We ran GGA-PBEsol on the band of the N-C stretch of CH3 bonded to N (mixed with the C-C stretch of CH3 bonded to C; the 3rd highest in wavenumber of 3 such; 2 modes per cell) at the reacting site after the step N-H* + Hf(NEtMe)4 → N-Hf(NEtMe)3* + HNEtMe on β-Si3N4(0001) with 6.0 NH2 and 6.0 NH per nm² (1.5 nm² cell) (remark: not checked against measurements; the product may have lower forms; rough, from few k-points) and found that its I_IR per cell (in-plane, x + y) is 260 km/mol.
When the second saddle point on the aqueous H₂O₂ oxidation pathway of the Si-Si bond of Si(SiH₃)F₂-SiH₃, a silicon cluster model (2 further explicit waters, etchant at 1 mol/L, multistep oxidation; at this point: Si-O forms, Si-Si breaks, O-O breaks and 2 H transfers) is calculated with ωB97M-V/SMD//B3LYP-D4, the Wiberg bond order (WBO) of the silicon–silicon bond to the leaving group is 0.79, the IAO partial charge of the central Si is 1.25 e and the intrinsic atomic orbital (IAO) charge of the departing silicon is 0.23 e.
When cubic ruthenium metal [Fm-3m] (under uniaxial tension along [211], all other stress components relaxed) is calculated with r²SCAN (remark: past the first instability in r2SCAN), the ρv² of the slowest elastic wave at 7.5% elongation is 101.4 GPa, the ρv² of the slowest elastic wave at 10% elongation is 89.9 GPa and the ρv² of the slowest elastic wave at 17.5% elongation is 22.1 GPa.
We ran rev-vdW-DF2 on EtOH adsorbed on bare IrO2(110) (coverage 0.83 per nm², intact) (remark: the same calculation in r2SCAN+rVV10 missed its lab check; the thin slab distorts; at best metastable, as a reacted form is lower in r2SCAN+rVV10) and found that its adsorption energy E_ads (negative = exothermic) is -2.28 eV.
We ran HSE06 on r2SCAN geometries on a Ga atom (bonded to 4 O; 2.41 Å from the defect) at interstitial H (charge +1; as a hydroxyl; nearest metals Ga at 2.4 Å, Zn at 2.4 Å, Ga at 2.6 Å, Ga at 3.1 Å and Ga at 3.3 Å) in a-Ga-Zn-O (cation ratio Ga:Zn = 2:1) (remark: such values missed their lab check; a learned potential made the glass) and found that its ⁷¹Ga QCC (C_Q) is -23.3 MHz.
When a Cl atom (bonded to Ti of the surface) of reacted SiH3Cl (split into SiH3 (on Si and Ti) and Cl (on Ti)) on bare C54-TiSi2(001) (coverage 0.64 per nm²) is calculated with r2SCAN ΔSCF on r2SCAN+rVV10 geometries (remark: not checked against measurements; the thin slab distorts; the surface is metastable, as it has a lower form; other products may be lower), the Cl 2p3/2 BE shift (after adding the work function of the surface without adsorbates, reference: Cl attached to Si in SiH₃Cl vapor) is -4.49 eV, the Cl 2p3/2 BE shift, initial-state part (adsorbate-free surface WF added, reference: Cl bonded to Si in gas-phase SiH₃Cl) is -1.37 eV and the Cl 2p3/2 BE shift due to final-state effects, referenced to Cl bound to Si in SiH₃Cl vapor (WF of the adsorbate-free surface added to the BE) is -3.12 eV.
We ran RPBE//rev-vdW-DF2 on Al(CH3)F adsorbed on Al-terminated NiAl(100) (remark: the same calculation in rev-vdW-DF2 missed its lab check) and found that its formation energy referenced to solid Al and gas-phase CH₄, HF and H₂ is -1.82 eV.
We ran LAK on r2SCAN geometries on a Zn atom (bonded to 4 O at 1.94 to 2.02 Å) in a-In-Zn-O (cation ratio In:Zn = 1:2) (defect-free quenched configuration #6) (remark: such values missed their lab check; a learned potential made the glass; the sign means little, as η is near 1) and found that its ⁶⁷Zn quadrupole coupling C_Q (eQV_zz/h) is 21.7 MHz.
We ran PBE0-D3(BJ)//ωB97X-D3(BJ) on the exchange reaction TaI₅(g) + TiCl₄(g) → TaClI₄(g) + TiCl₃I(g) (remark: not checked against measurements) and found that its singlet TS enthalpy at 298 K with respect to the isolated reactants (step 1 of 2) is -20.9 kJ mol⁻¹.
When Al on Zn's site next to In on Zn's site in zinc-blende ZnSe [F-43m] (charge 0, atom: Se with 2 Zn at 2.42 Å, 1 Al at 2.45 Å and 1 In at 2.83 Å, 2.4 Å from the defect) is calculated with PBEsol ΔSCF on r2SCAN geometries (remark: such values missed their lab check, which had only other elements), the Se 3d BE shift vs. pristine crystal is -0.47 eV.
When the reaction P-O + HBr → P-Br + H-O of one molecule with one P-O bond in BPSG with an atomic ratio B:P:Si = 3:2:14 (modeled as Si₂₈B₆P₄O₇₅) (at a representative 1.56 Å P–O bond, attacked P coordinated by 4 O, leaving O by 1 P and 1 Si, P–O–Si angle 138°) is calculated with r2SCAN+rVV10 (remark: this method missed its lab check on reaction energies; the glass is a bond-switching model), the Δ_rE relative to the infinitely separated molecule and glass, negative if exoergic is 0.68 eV.
We ran PBEsol on r2SCAN geometries on an extra P atom in amorphous Ta50Si20N30 (relaxed from the largest voids, mean over sites) (remark: not checked against measurements; a learned potential made the glass; the glass settled further at some sites) and found that its solution energy with respect to elemental bulk P is -0.19 eV.
We ran GGA-PBEsol on a chlorine adatom on gold (100) (remark: not checked against measurements) and found that its adsorption energy relative to the free atom (negative = bound) is -2.937 eV.
When an extra O atom in amorphous Ru72B28 (mean over cells) is calculated with r²SCAN (remark: not checked against measurements; a most stable site has a host atom moved to another place, and a lower one may have been missed; an unconverged hop may be higher; leaves out a cell with no converged saddle; a learned potential made the glass), the zero-point vibrational correction to E_a for diffusion is -0.01 eV.
We ran r2SCAN+rVV10 on h-BN-like AlN with 8.33% Y substitution on the cation sublattice, layers constrained to be planar (film constrained in plane to the (0001) net of the wurtzite phase, equibiaxial strain -1%, alloy modeled by one Al₄₄Y₄N₄₈ SQS) and found that its effective number of nearest neighbors of Al is 3.3, its mean bond distance of Al to its bonded neighbours is 1.806 Å, its effective number of nearest neighbors of Y is 4.3, its mean bond distance of Y to its bonded neighbours is 2.129 Å, its effective number of nearest neighbors of N is 3.2 and its mean bond distance of N to its bonded neighbours is 1.810 Å.
We ran r²SCAN on the point defect C_O in B4 zinc(II) oxide (total magnetic moment 2 μB for q = 0 and 1 μB for q = -1) (remark: one charge would lose its carrier to a band) and found that its mass-weighted structural difference ΔQ = (Σ m_i ΔR_i²)^½ between charge states 0 and -1 is 2.64 amu^½ Å and its ΔR_max between charge states 0 and -1 is 0.13 Å.
We ran r²SCAN on a Cl_C-Hᵢ pair in 4H-silicon carbide (at a cubic (k) C lattice site, total spin moment 0 μB in the +2 charge state and 1 μB in the +1 charge state) (remark: depends on the cell's size; this method missed its lab check) and found that its (+2/+1) CTL above the VBM is 1.80 eV and its (+2/+1) CTL below the CBM is 0.81 eV.
When an N atom (bonded to 2 C and Hf, and to Al of the surface; one of 3 alike) of intact adsorbed Hf(NEtMe)4 on clean AlN(10-10) surface (adsorbate coverage of 0.59 per nm²) is calculated with r2SCAN on r2SCAN+rVV10 geometries (remark: partly dissociated, with a bond stretched by over 18%; at best metastable, as a reacted form is lower), the atoms-in-molecules (AIM) charge on N in the ground state is -1.43 e, the N Bader charge (core-hole state, incl. hole charge) is -1.29 e, the extra electrons in the adsorbate's Bader volumes with the core hole relative to the ground state (overestimate of charge transfer) is 0.18 and the initial-state ΔBE(N 1s) range across like atoms (max − min) is 0.36 eV.
When vanadium (V, which isn't a vacancy) on Y's site in cubic Y2O3 [Ia-3] (on the Y site with 6 O neighbours at a mean 2.28 Å, net spin 1 μB at charge +1 and 2 μB at charge 0) is calculated with r²SCAN (remark: such energies were too low in their lab check), the E_em for electron capture at q = +1 (vertical, if radiative) is 1.36 eV and the vertical photoionization energy for electron emission from charge state 0 is 3.49 eV.
When Hf on Zr's site next to interstitial O in monoclinic ZrO2 [P21/c] (charge +1, spin 1/2, about C1 symmetry, nucleus: Zr with 8 O at 2.07 to 2.58 Å, 2.58 Å from the atom with the most spin) is calculated with HSE (remark: this charge is never the stable one; the isotropic part is numerically unsure by about 3 MHz; the isotropic part lacks core polarization), the ⁹¹Zr isotropic hyperfine coupling constant is 3.31 MHz.
When the band of the Si-O stretch of OH bonded to Si (mixed with the motion of the slab's own bonds; the higher in wavenumber of 2 such; 2 modes per cell) at the reacting site after the step O-SiMe3* + ZrCl4 → O-ZrCl3* + SiMe3Cl (earlier: SiMe3(NMe2) binds at O-H and loses NMe2 as HNMe2) on hydroxylated α-cristobalite SiO₂(101) (single silanols, 4.9 OH/nm²) (1.6 nm² supercell) is calculated with rev-vdW-DF2 (remark: not checked against measurements; the product may have lower forms), the out-of-plane IR intensity per cell is 1.3 km/mol.
We ran PBE0-D3(BJ)//ωB97X-D3(BJ) on the product complex of the gas-phase ligand exchange Ir(hfac)(CO)2 + AlCl3 → IrCl(CO)2 + Al(hfac)Cl2 (singlet; hfac: hexafluoroacetylacetonate) (remark: not checked against measurements) and found that its H − H(separated reactants) at 298 K is -146.9 kJ mol⁻¹.
When an H that isn't a hydroxyl's at an O vacancy holding one H (charge 0; with one electron trapped on metals) in a-In-Zn-O (cation ratio In:Zn = 1:5) is calculated with LAK on r2SCAN geometries (remark: not checked against measurements; a learned potential made the glass; such forms are almost never the stable ones; most sites may ionize in a larger cell; some sites aren't minima in HSE06; some sites have a separate and much higher structure than the next lower charge's), the isotropic part of the hydrogen-1 hyperfine tensor averaged over 9 sites is 59 MHz, the isotropic part of the hydrogen-1 hyperfine tensor (lowest of 9 sites) is 2.0 MHz, the A_iso(¹H) (maximum of 9 sites) is 121 MHz and the ¹H isotropic hyperfine coupling (A_iso) scatter (1σ, N = 9 sites) is 40 MHz.
We ran r2SCAN+rVV10//rev-vdW-DF2 on the reaction Ir(MeCp)(chd)* → Ir(chd)* + (MeCp)* on Ir(111) precovered with 7.4 O per nm² (1.61 nm² cell, chd: 1,3-cyclohexadiene) (remark: the same calculation in rev-vdW-DF2 missed its lab check on clean surfaces' barriers; an adsorbed state may be short-lived; the path may rise further; only an estimate, as no saddle converged) and found that its forward activation barrier from the adsorbed reactant is 1.02 eV.